Within r2SCAN, a (010)-oriented surface of orthorhombic Pt2KCsO4 in Amm2 (12.7 Å film) is found to have a vacuum work function of 3.64 eV.